Within r2SCAN+rVV10, a bilayer of α-In2Se3-type In2S3 (fourfold side down) on α-In2Se3-type In2S3 (fourfold side up) midway between AcBbA BcCaB and AcBbA CaAbC stacking (strain: +4% biaxial, stacking order: bottom → top, anions: uppercase) (remark: not checked against measurements) is found to have an energy difference from the AcBbA BcCaB-stacked bilayer of 28.97 meV per unit cell and an interlayer separation measured between the facing planes of atoms of 3.109 Å.